optB88-vdW run on trigonal Pt₃S₂Se₄ [#156], neutral Pt vacancy (site 3 of 3), 36-site supercell, all Δμ = 0 relative to the elemental phases finished: formation enthalpy = 3.50 eV
PBE+D3(BJ) run on monoclinic In₃AlN₄ [#6], neutral N vacancy (site 3 of 4), 32-site supercell, all Δμ = 0 relative to the elemental phases (remark: doubtful: it includes the strain energy of another functional's geometry) finished: formation enthalpy = 2.12 eV
PET-OMat-S+D3(BJ) (machine-learned potential) run on trigonal germanium(IV) nitride [#159], neutral Ge vacancy (site 1 of 2), N-rich environment, 28 atoms per supercell finished: formation enthalpy = 8.79 eV
PBE run on orthorhombic Si₂GeSn [#25], neutral Si vacancy (next to 2 Si and 2 Sn), biaxial ε∥ = +2% on (001) ≡ {001}_tet, 32 atoms/cell, μi from the pure elements (remark: doubtful: it includes the strain energy of another functional's geometry) finished: formation enthalpy = 1.68 eV